Simulation summary

Crystal & Space group & Method & Energy of mixing ΔE_mix (reference states: SrSb2 and CaSb2, both in space group P21/m) [meV/atom] \\
\hline
SrCaSb4 & P-1 & HSE & 7.842 \\